DFT results

Task: estimate the r2SCAN+rVV10 result for Bi₃BaK₂O₉ [P-3m1].
Answer: plasma frequency along a 3.56 eV, plasma frequency along b 3.56 eV, plasma frequency along c 3.08 eV and highest plasma frequency of any direction 3.56 eV

Task: estimate the r2SCAN+rVV10 result for MgTlCs₂Br₆ [Fm-3m].
Answer: plasma frequency along a 1.61 eV, plasma frequency along b 1.61 eV, plasma frequency along c 1.61 eV and highest plasma frequency of any direction 1.61 eV

Task: estimate the r2SCAN+rVV10 result for TiTaSe [P4/nmm].
Answer: plasma frequency along a 4.43 eV, plasma frequency along b 4.43 eV, plasma frequency along c 1.14 eV and highest plasma frequency of any direction 4.43 eV

Task: estimate the r2SCAN+rVV10 result for Cs2MgInBr6 [Fm-3m].
Answer: plasma frequency along a 1.78 eV, plasma frequency along b 1.78 eV, plasma frequency along c 1.78 eV and highest plasma frequency of any direction 1.78 eV

Task: estimate the r2SCAN+rVV10 result for BaSi [Cmcm].
Answer: plasma frequency along a 1.32 eV, plasma frequency along b 1.15 eV, plasma frequency along c 2.53 eV and highest plasma frequency of any direction 2.53 eV

Q: What does r2SCAN+rVV10 give for CaPt3Ge [P4mm]?
A: The plasma frequency along a is 4.21 eV, the plasma frequency along b is 4.21 eV, the plasma frequency along c is 5.15 eV and the highest plasma frequency of any direction is 5.15 eV.

Q: What does r2SCAN+rVV10 give for Hf₃GeN [Cmcm]?
A: The plasma frequency along a is 4.57 eV, the plasma frequency along b is 2.46 eV, the plasma frequency along c is 2.92 eV and the highest plasma frequency of any direction is 4.57 eV.

Task: estimate the r2SCAN+rVV10 result for NbTi₂O₆ [P-31m].
Answer: plasma frequency along a 1.45 eV, plasma frequency along b 1.45 eV, plasma frequency along c 2.32 eV and highest plasma frequency of any direction 2.32 eV

Q: What does r2SCAN+rVV10 give for BaAu2Sn2 [P4/nmm]?
A: The plasma frequency along a is 5.54 eV, the plasma frequency along b is 5.54 eV, the plasma frequency along c is 3.67 eV and the highest plasma frequency of any direction is 5.54 eV.

Q: What does r2SCAN+rVV10 give for HfTlSe₂ [R-3m]?
A: The plasma frequency along a is 4.78 eV, the plasma frequency along b is 4.78 eV, the plasma frequency along c is 1.20 eV and the highest plasma frequency of any direction is 4.78 eV.

Task: estimate the r2SCAN+rVV10 result for PdBiSe [P2₁3].
Answer: plasma frequency along a 2.90 eV, plasma frequency along b 2.90 eV, plasma frequency along c 2.90 eV and highest plasma frequency of any direction 2.90 eV

Q: What does r2SCAN+rVV10 give for Ti₄La₃LiO₁₂ [Cm]?
A: The plasma frequency along a is 2.42 eV, the plasma frequency along b is 2.36 eV, the plasma frequency along c is 0.59 eV and the highest plasma frequency of any direction is 2.42 eV.